At the GGA-PBEsol level, BaLa2Zr [P-6m2] shows a formation enthalpy of 0.23 eV/atom.